DFT results

| formula | case | functional | remark | result |
|---|---|---|---|---|
| bare 4H-SiC(11-20) | surface C atom (bonded to H and 3 Si; level with the adsorbate-free surface's top heavy atom) beside reacted HF (split into F (on Si) and H (on C)), coverage 0.93 per nm² | r2SCAN on r2SCAN+rVV10 geometries | other products may be lower | initial-state Bader charge of C (no core hole) -2.11 e; final-state partial charge on C from Bader analysis, including the charge of the core hole -2.04 e |
| F-terminated m-HfO₂(1̄11) (18.3 F nm⁻²) | C atom (bonded to 3 H and N; 5.7 Å above the adsorbate-free surface's top heavy atom; one of 5 alike) of intact adsorbed HfCp(NMe2)3, surface coverage 0.76 nm⁻² | r2SCAN on r2SCAN+rVV10 geometries | the surface is metastable, as it has a lower form; a bond of the surface opens | initial-state Bader charge of C (no core hole) 0.36 e; final-state partial charge on C from Bader analysis, including the charge of the core hole -0.76 e; number of electrons gained by the adsorbate on core-hole formation from Bader analysis, which overestimates the charge transfer 0.09; spread of initial-state C 1s binding-energy shifts over like sites (maximum minus minimum) 0.67 eV |